Calculated properties

Li2O (Fm-3m), (110) surface plane, 14.7 Å film / PBE / mean nearest-neighbour (NN) spacing: 1.975 Å / distance between the top and bottom atomic planes of the slab: 13.05 Å / minimum nearest-neighbour distance: 1.927 Å
Mo, (001) surface plane, 4.7 Å film / PBEsol / mean nearest-neighbour (NN) spacing: 2.645 Å / distance between the top and bottom atomic planes of the slab: 2.892 Å / minimum nearest-neighbour distance: 2.645 Å
GaAs, (110)-oriented film, about 10 Å thick, with N for the outermost As / PBEsol / mean nearest-neighbour (NN) spacing: 2.183 Å / out-of-plane distance between the outermost atoms: 6.763 Å / distance from a substituent to the closest unsubstituted atom of the slab: 1.908 Å
CdI2-type MgI2 (P-3m1), 2D form, 1 layer / PBE+D3(BJ) / mean nearest-neighbour (NN) spacing: 2.918 Å / out-of-plane distance between the outermost atoms: 3.365 Å / cell length a: 4.130 Å
WC-type NbN, (11-20) surface plane, 8.9 Å film / PBE / mean nearest-neighbour (NN) spacing: 2.155 Å / distance between the top and bottom atomic planes of the slab: 7.201 Å / minimum nearest-neighbour distance: 2.055 Å
NiMnSeTe (P3m1), (11-20) surface plane, 7.8 Å film / PBE (remark: doubtful) / mean nearest-neighbour (NN) spacing: 2.434 Å / distance between the top and bottom atomic planes of the slab: 7.611 Å / minimum nearest-neighbour distance: 2.354 Å
GeSiN2O (P21), (100) surface plane, 14.5 Å film / PBE / mean nearest-neighbour (NN) spacing: 1.697 Å / distance between the top and bottom atomic planes of the slab: 12.99 Å / minimum nearest-neighbour distance: 1.611 Å
KAgTe (P4/nmm), (100) surface, 9.4 Å film / PBEsol / mean nearest-neighbour (NN) spacing: 2.942 Å / distance between the top and bottom atomic planes of the slab: 7.349 Å / minimum nearest-neighbour distance: 2.737 Å